First-principles data

- BiSb2GaSe6 (space group Cm): HSEsol+SOC calculated smallest direct gap 0.902 eV
- LiAlSi2O6 (space group C2/c), (001) surface, 7.4 Å film: HISS calculated smallest direct gap 5.907 eV
- trigonal ordered In0.5Al0.5As (space group #156), (11-20)-oriented surface, t_film = 12.4 Å: hybrid DFT (HSE06) calculated smallest direct gap 1.853 eV
- tetragonal ordered ZnS0.25Te0.75 (space group #121), (100)-oriented surface, t_film = 5.9 Å: hybrid DFT (HSE06) calculated smallest direct gap 2.191 eV